{"formula": "bare (100) face of TiN vs. amorphous SiO2 with 4.1 OH per nm²", "case": "initial uptake of HfCl4 after the inhibitor butanal (100 Pa; a full layer wherever it stays), precursor at 10 Pa", "xc": "transition-state theory on rev-vdW-DF2//r2SCAN+rVV10 (no better than guessing on published processes)", "remark": "this method missed its lab check on sticking probabilities; first steps on ideal surfaces, not a film's selectivity; one patch of a glass that a learned potential made; the limits are for a further step that takes 1 s or no time; the slab has a lower form; this approach missed its lab check on selectivity; uptake on TiN(100) may be too high", "lower bound on log10 of the TiN(100):SiO2 uptake-rate ratio at 150 °C": -7.4, "lower bound on log10 of the TiN(100):SiO2 uptake-rate ratio at 250 °C": -8.9, "lower bound on log10 of the TiN(100):SiO2 uptake-rate ratio at 350 °C": -9.5, "upper limit of log10 of the uptake rate on TiN(100) over that on SiO2 at 150 °C": -4.1, "upper limit of log10 of the uptake rate on TiN(100) over that on SiO2 at 250 °C": -3.8, "upper limit of log10 of the uptake rate on TiN(100) over that on SiO2 at 350 °C": -3.4}